formula  symmetry  system  theory  remark  result
SiO2 in non-crystalline form  -  reaction Si-O + NH3 → Si-NH2 + H-O of one molecule with one Si-O bond, for one representative 1.63 Å Si–O bond, attacked Si coordinated by 4 O, leaving O by 2 Si, Si–O–Si angle 126°  PBE0-D3(BJ) on r2SCAN+rVV10 geometries  a learned potential made the glass  computed band gap Eg at Γ of the pristine host (no molecule present) 8.25 eV; computed supercell band gap at Γ with the unreacted molecule nearby 7.52 eV; computed supercell bandgap at the Γ point in the transition state 7.04 eV; computed Eg (supercell, Γ, product state) 7.21 eV
reaction Cu(acac)* + O* → Cu* + CH3C(O)2CHC(CH3)O* on Cu(111)  -  acac: acetylacetonate  r2SCAN+rVV10//rev-vdW-DF2  the same calculation in rev-vdW-DF2 missed its lab check; the saddle is only one stage's, and another may be higher; DFT didn't follow the whole path  ETS − EIS, with the reactants adsorbed separately as the initial state 1.15 eV
gas-phase electron-impact dissociative ionization e + WF4(OH) → WF3(OH)⁺ + F + 2e  -  -  r2SCAN-D4//ωB97X-D3(BJ)  not checked against measurements  thermochemical threshold at 0 K 13.09 eV
N on O's site in amorphous InGaZnO4 of low density (5.53 g/cm³)  -  at an O site originally bonded to Ga at 1.88 Å, Zn at 1.99 Å, Ga at 2.02 Å, In at 2.31 Å, Fermi level at the conduction band minimum, against ½N2 and ½O2  HISS  a learned potential made the glass; not checked against measurements, and a related check on crystals missed; one site in one model  energy of formation for charge state +1 5.44 eV; energy of formation for charge state -1 3.32 eV
self-trapped-hole peroxide state (q = +2) in a-In-Ga-Zn-O with In:Ga:Zn = 1:1:2  -  on atoms within a few Å of an O site at the top of the valence band, originally bonded to Zn at 1.93 Å, In at 2.13 Å, Zn at 2.15 Å, In at 2.45 Å  DD-PBE0  a learned potential made the glass; not checked against measurements, and a related check on crystals missed; one site in one model; includes a lasting rearrangement of the glass  transition level (2+/0) below Ec 2.45 eV; transition level (2+/0) above Ev 1.05 eV
clean (10-10)-oriented AlN surface  -  C atom (in C2H6N; bonded to 3 H and N; one of 2 alike) of the adsorbed product of the step SiMe3(NMe2) → SiMe3* + NMe2*, θ = 1.08 nm⁻²  r2SCAN ΔSCF on r2SCAN+rVV10 geometries  its lab check passed, but had no case like this; the product may have lower forms  C 1s binding energy (referenced to the vacuum level of the adsorbate-free surface, calibrated to one measured line) 289.98 eV
anatase TiO2 with 1 C for Ti in 8 formula units  -  stress-free  LDA  the same calculation in r2SCAN+rVV10 missed its lab check; these methods wrongly put other TiO2 phases below rutile  total energy with respect to the rutile phase 43.2 meV per formula unit
W adatom on W(1 ML)/Ru(0001), pseudomorphic  -  -  transition-state theory on PBEsol with r2SCAN+rVV10's prefactor  not checked against measurements; the added element's arrangement is assumed  single-path hopping rate in the most favorable direction at 25 °C 4.5e+07 s⁻¹; single-path hopping rate in the most favorable direction at 100 °C 4e+08 s⁻¹; single-path hopping rate in the most favorable direction at 250 °C 4.9e+09 s⁻¹; single-path hopping rate in the most favorable direction at 400 °C 2e+10 s⁻¹
layer of atomic F on the W(110) surface  -  F at a coverage of 5.3 × 10¹⁸ atoms m⁻²  RPBE on rescaled rev-vdW-DF2 geometries  the same calculation in rev-vdW-DF2 missed its lab check on pure metals  mean adsorption energy per F atom (F taken from gaseous HF minus ½ H2, negative if exothermic) -0.96 eV
CH3NCH adsorbed at the Si-terminated (011) face of MnP-structured RhSi, with axes b < a < c  -  -  r2SCAN+rVV10//rev-vdW-DF2  the same calculation in rev-vdW-DF2 missed its lab check  formation energy w.r.t. CH4(g) + NH3(g) + H2(g) 2.14 eV
CuInP2S6 monolayer (CuInP2S6-type)  -  biaxial strain: -1%, relaxed, initial structure: polar, dipole: up  r2SCAN+rVV10  not checked against measurements  min. In-S bond length (In CN 6) 2.57 Å; longest In-S distance for 6-coordinate In 2.72 Å; Cu-S distance (Cu with 3 neighbors) 2.20 Å
clean (100)-oriented MgO surface  -  B atom (bonded to 3 Cl, and to O of the surface) of intact adsorbed BCl3, θ = 0.71 nm⁻²  r2SCAN+rVV10  a bond of the surface opens  min. B-Cl bond distance 1.89 Å; length of the longest boron–chlorine bond 1.92 Å; B–O bond length to the surface 1.42 Å; height relative to the topmost heavy atom of the surface before adsorption 1.9 Å
amorphous HfO2 with 6.7 OH per nm²  -  inhibitor layer of pinacolborane (bound by HBpin + H* → BC6H12O2* + H2), 1.19 nm² cell, 0.8 molecules per nm²  r2SCAN+rVV10  one patch of a glass that a learned potential made; sensitive to the site  top of the occupied states of the slab on the absolute (vacuum) energy scale -5.56 eV; lowest unoccupied state of the slab, referenced to vacuum -1.26 eV
zeta-Nb2O5  -  Mo(i)  r2SCAN with HSE06 band edges  a lower state may be missing; the guest may have taken a host atom's site; less sure for a partly filled d or f shell; an unsure finite-size correction; the host's gap is unsure  transition level (6+/5+) above Ev 2.29 eV; transition level (6+/5+) below Ec 1.77 eV; transition level (5+/3+) above Ev 2.70 eV; transition level (5+/3+) below Ec 1.36 eV
Ir single atom on pristine 1H-phase TaS2 monolayer, free-standing  -  -  rev-vdW-DF2  not checked against measurements  ΔE‡ for passage through the sheet from the most stable site 2.97 eV
MoSi2  #139  zinc diffusion via vacancies, Si-substitutional, in a pair with V_Si, rich limits at Δμi = 0 or zero vacancy formation energy, whichever is reached first, without other compounds  PBEsol on r2SCAN geometries  the same calculation in r2SCAN missed its lab check; may not be converged with the cell's size; diffusion in real samples may be far faster  activation energy for diffusion including vacancy formation in the molybdenum-rich limit 2.59 eV; activation energy for diffusion including vacancy formation in the silicon-rich limit 3.49 eV
HF + GaCl2(NH2)(H2O) → NH3 + GaFCl2(H2O) (in water)  -  1 mol dm⁻³ in pure water, undissociated forms, no explicit solvent  LC-ωPBE-D3(BJ)/SMD//B3LYP-D4  checked against only a few measurements; the continuum hydrates HF too weakly  ΔG at 25 °C 20.6 kJ/mol
(110) BCC Ta/(111) FCC Rh stack  -  bottom layer named first, 9:11 surface-cell coincidence, residual strain ≤ 0.3%, close-packed rows at 5° to those of the preceding crystal  LAK + Landauer transport  the same calculation in r2SCAN missed its lab check; an idealized interface  specific resistance (resistance × area) 0.942 fΩ m²; electron reflection coefficient R (mean), bottom Ta side incidence 58.3 %; mean reflection coefficient for electrons arriving from the top Rh layer 69.5 %; Landauer G/A 0.6785 ×10¹⁵ S/m²
Sc-doped wurtzite AlN with Sc on 8.33% of cation sites  -  (0001) film, in-plane biaxial strain +3%, a single quasi-random Al44Sc4N48 configuration  r2SCAN+rVV10  this method missed its lab check  ion-clamped dielectric constant perpendicular to c 4.48; high-frequency dielectric constant parallel to the c axis 4.66
single Ir adatom on a 3% biaxially stretched Ir(111) surface  -  -  RPBE  not checked against measurements  Ed (hopping, easiest direction) 0.685 eV
clean molybdenum (110) surface  -  reaction AcOH → C2H3O* + O* + H* (in which further bonds part too; AcOH = acetic acid), 10 Pa gas pressure, 1.12 nm² cell  transition-state theory on r2SCAN+rVV10  this method missed its lab check on sticking probabilities  log10 of the reactive uptake coefficient at 250 °C 0.0
half-Heusler MgCuBi  -  crystal structure from r2SCAN  HSE06  -  ρ₀ × λ, isotropic constant electron mean free path 35.3 ×10⁻¹⁶ Ω m²
Si-O bond breaking by HF2⁻(aq) in SiO2 modeled as a Si(OSiH3)2(OH)-OH cluster  -  with 3 extra explicit water molecules and 1 M etchant, via an associative route  DLPNO-CCSD(T)/CBS//B3LYP-D4 plus ωB97M-V/SMD solvation  this method missed its lab check; the change with temperature is unreliable  log10 of the reaction rate per bond in 1/s from the Eyring equation at 80 °C with 1 M etchant 2.7
Ru(C2H5)Cl(CO)3 adsorbed on Al-terminated RuAl(100)  -  -  rev-vdW-DF2  some starts fell apart, so it may be short-lived  closest Ru(ads)–Al(surf) contact 2.68 Å; closest C(ads)–Al(surf) contact 2.15 Å; closest Cl(ads)–Al(surf) contact 2.27 Å; longest ruthenium-carbon bond length in the adsorbate 2.21 Å; r(C–C) within the adsorbate 1.51 Å; longest carbon-oxygen bond length in the adsorbate 1.18 Å